Task: estimate the HSE06 result for GaRuMg (space group Pmmm) (remark: without LO-TO splitting).
Answer: maximum zone-center phonon frequency (no LO-TO splitting) 313 cm-1

Task: estimate the r²SCAN result for ordered CsBeBr$_{0.5}$Cl$_{2.5}$ (space group Cm).
Answer: average distance from Cl to the nearest atom 2.000 Å and average distance from Br to the nearest atom 2.265 Å